First-principles data

When KYMo2O8 (space group P-3m1) is calculated with r2SCAN shifted to the HSE06 gap, the onset of direct absorption at 1 per μm is 5.63 eV, the calculated onset above band gap is 0.08 eV, the onset of direct absorption at 10 per μm is 5.75 eV, the direct absorption at 589 nm is 0.00 per μm and the efficiency of an ideal solar cell 0.5 μm thick by direct absorption is 0.0 %.
When alpha-lutetium pyrosilicate is calculated with r2SCAN shifted to the HSE06 gap, the onset of direct absorption at 1 per μm is 7.01 eV, the calculated onset above band gap is 0.64 eV, the onset of direct absorption at 10 per μm is 7.77 eV, the direct absorption at 589 nm is 0.00 per μm and the efficiency of an ideal solar cell 0.5 μm thick by direct absorption is 0.0 %.
When silinaite (NaLiSi2O5·2H2O) is calculated with r2SCAN shifted to the HSE06 gap, the onset of direct absorption at 1 per μm is 7.29 eV, the calculated onset above band gap is 0.39 eV, the onset of direct absorption at 10 per μm is 8.54 eV, the direct absorption at 589 nm is 0.00 per μm and the efficiency of an ideal solar cell 0.5 μm thick by direct absorption is 0.0 %.
We ran r2SCAN+U shifted to the HSE06 gap on NiO6ReSr (space group C2, monoclinic) and found that its onset of direct absorption at 1 per μm is 2.80 eV, its calculated onset above band gap is 0.18 eV, its onset of direct absorption at 10 per μm is 3.38 eV, its direct absorption at 589 nm is 0.00 per μm and its efficiency of an ideal solar cell 0.5 μm thick by direct absorption is 5.1 %.